{"compound": "orthorhombic CaScO(BO3)", "space_group": "Pnma, No. 62", "system": "positive charge carriers (holes)", "method": "HSE06 + SOC", "thermoelectric power at 900 K and a carrier density of 1e+18 cm⁻³ [uV/K]": 779, "thermoelectric power at 900 K and a carrier density of 1e+19 cm⁻³ [uV/K]": 581, "thermoelectric power at 900 K and a carrier density of 1e+20 cm⁻³ [uV/K]": 384, "thermoelectric power at 900 K and a carrier density of 1e+21 cm⁻³ [uV/K]": 193}
{"compound": "monoclinic ordered Mg0.5Hg0.5Se", "space_group": "Cm, No. 8", "system": "positive charge carriers (holes)", "method": "r2SCAN + SOC", "remark": "The undoped crystal's own electrons and holes change the coefficient by 10 μV/K or more up to 10¹⁸ per cm³ at 900 K, and the second set's often at heavier doping and lower temperature too. Those values hang on the gap, and on giving electrons and holes the same relaxation time. r2SCAN usually makes a gap too narrow. HSE06 gives these bands a gap of 1.43 eV", "peak relaxation-time-normalized power factor at 300 K with S at least 100 μV K⁻¹ in absolute value [×10¹⁰ W/(m K² s)]": 7.3}
{"compound": "cubic Ba6HfO8", "space_group": "Fm-3m, No. 225", "system": "temperature: 300 K", "method": "r2SCAN", "frequency at 50% cumulative lattice thermal conductivity for 100 nm grains [cm-1]": 58, "frequency at 90% cumulative lattice thermal conductivity for 100 nm grains [cm-1]": 299}
{"compound": "stannite Cu2ZnSiS4", "space_group": "I-42m", "system": "holes", "method": "r2SCAN + SOC", "thermoelectric power at 600 K and a carrier density of 1e+18 cm⁻³ [uV/K]": 702, "thermoelectric power at 600 K and a carrier density of 1e+19 cm⁻³ [uV/K]": 504, "thermoelectric power at 600 K and a carrier density of 1e+20 cm⁻³ [uV/K]": 313, "thermoelectric power at 600 K and a carrier density of 1e+21 cm⁻³ [uV/K]": 160}
{"compound": "rhombohedral ordered Ga0.5Al0.5P", "space_group": "R3m, No. 160", "method": "r2SCAN", "thermal expansion coefficient along the a axis at 300 K [ppm/°C]": 4.5, "linear thermal expansion coefficient αb at 300 K [ppm/°C]": 4.5, "linear thermal expansion coefficient along the c axis at 300 K [ppm/°C]": 4.1}
{"compound": "tetragonal Nb8In", "space_group": "I4/mmm, No. 139", "method": "r2SCAN", "superconducting gap parameter Δ [meV]": 1.5, "relative spread of the superconducting gap [%]": 31, "London penetration depth λL [nm]": 62, "superconducting coherence length [nm]": 26, "phonon-enhanced Sommerfeld coefficient [mJ/(K² mol of formula units)]": 43, "D(EF) including both spins [per eV per atom]": 1.01}
{"compound": "Ag3SeO3F3", "space_group": "R3", "system": "electrons", "method": "HSE06 + SOC", "thermoelectric power at 600 K and a carrier density of 1e+18 cm⁻³ [uV/K]": -464, "thermoelectric power at 600 K and a carrier density of 1e+19 cm⁻³ [uV/K]": -270, "thermoelectric power at 600 K and a carrier density of 1e+20 cm⁻³ [uV/K]": -110}
{"compound": "GaSiO3", "space_group": "P-31m", "method": "r2SCAN", "remark": "without LO-TO splitting", "highest-frequency Γ mode without LO–TO splitting [cm-1]": 828}